Computed values

* wurtzite AlN, substitutional zinc on the aluminum site (ZnAl), charge 0, spin 1/2, about C3v symmetry, nucleus: N with 3 Al at 1.90 Å and 1 Zn at 2.23 Å, with the most spin: HSE06 isotropic part of the nitrogen-14 hyperfine tensor 18.4 MHz, axial part b of the ¹⁴N hyperfine interaction (A∥ = a_iso + 2b) 29.7 MHz, C_Q(¹⁴N) 5.37 MHz, electric field gradient asymmetry parameter 0.00, net unpaired spin inside the atomic Voronoi polyhedron 0.621 electrons, net s-electron spin within the atom's projector augmented-wave sphere 0.015 electrons